Calculated properties

Crystal & Case & Functional & Remark & Result \\
\hline
gas-phase reaction AsF → As + F & - & a collision-limit estimate on PBE0-D3(BJ) & not checked against measurements & upper limit of log10 k∞ (k∞ in s⁻¹) at 200 °C -29.7; upper limit of log10 k∞ (k∞ in s⁻¹) at 300 °C -21.9; upper limit of log10 k∞ (k∞ in s⁻¹) at 400 °C -16.4 \\
gas-phase reaction Fe(CO)4(PH3) → Fe(CO)4 + PH3 & - & a collision-limit estimate on PBE0-D3(BJ) & not checked against measurements; a ground state's spin is unsure & upper limit of log10 k∞ (k∞ in s⁻¹) at 200 °C 4.8; upper limit of log10 k∞ (k∞ in s⁻¹) at 300 °C 7.3; upper limit of log10 k∞ (k∞ in s⁻¹) at 400 °C 9.0 \\
gas-phase reaction Si(tBu)(OMe)3 → Si(OMe)3 + tBu & - & a collision-limit estimate on ωB97M(2)//PBE0-D3(BJ) & not checked against measurements & upper limit of log10 k∞ (k∞ in s⁻¹) at 200 °C -20.4; upper limit of log10 k∞ (k∞ in s⁻¹) at 300 °C -13.3; upper limit of log10 k∞ (k∞ in s⁻¹) at 400 °C -8.4 \\
gas-phase reaction Mo(NtBu)2(Me-amd)2 → Mo(NtBu)2(Me-amd) + Me-amd & Me-amd: N,N'-dimethylacetamidinato & a collision-limit estimate on PBE0-D3(BJ) & not checked against measurements & upper limit of log10 k∞ (k∞ in s⁻¹) at 200 °C -8.4; upper limit of log10 k∞ (k∞ in s⁻¹) at 300 °C -3.2; upper limit of log10 k∞ (k∞ in s⁻¹) at 400 °C 0.5 \\
gas-phase reaction [GaH2(NEtMe)]2 → 2 GaH2(NEtMe) & - & a collision-limit estimate on ωB97M(2)//PBE0-D3(BJ) & not checked against measurements & upper limit of log10 k∞ (k∞ in s⁻¹) at 200 °C -0.5; upper limit of log10 k∞ (k∞ in s⁻¹) at 300 °C 3.2; upper limit of log10 k∞ (k∞ in s⁻¹) at 400 °C 5.8 \\
gas-phase reaction GaCl3(AsH3) → GaCl3 + AsH3 & - & a collision-limit estimate on ωB97M-V//PBE0-D3(BJ) & not checked against measurements & upper limit of log10 k∞ (k∞ in s⁻¹) at 200 °C 11.6; upper limit of log10 k∞ (k∞ in s⁻¹) at 300 °C 12.5 \\
gas-phase reaction WO(NEt2)4 → WO(NEt2)3 + NEt2 & - & a collision-limit estimate on r2SCAN-D4//PBE0-D3(BJ) & not checked against measurements & upper limit of log10 k∞ (k∞ in s⁻¹) at 200 °C -2.6; upper limit of log10 k∞ (k∞ in s⁻¹) at 300 °C 1.8; upper limit of log10 k∞ (k∞ in s⁻¹) at 400 °C 4.9 \\
gas-phase reaction HfCl3(OEt) → HfCl3 + OEt & - & a collision-limit estimate on CCSD(T)//PBE0-D3(BJ) & not checked against measurements & upper limit of log10 k∞ (k∞ in s⁻¹) at 200 °C -39.3; upper limit of log10 k∞ (k∞ in s⁻¹) at 300 °C -29.1; upper limit of log10 k∞ (k∞ in s⁻¹) at 400 °C -21.9 \\